DFT results

* monoclinic CoHf2As [P21/m], (100) facet: r2SCAN meta-GGA specific surface energy 1.62 J/m²
* Sr2Cu2CoO2Se2 [I4/mmm]: HSE06 hybrid DFT computed electronic band gap 2.32 eV
* tetragonal TlGd [P4/mmm], (110) facet: r2SCAN meta-GGA E_vac − E_F 3.29 eV
* cubic Mg4TeSe3 [P-43m]: DD-RSH-CAM computed electronic band gap from the dielectric-dependent range-separated hybrid DD-RSH-CAM 3.81 eV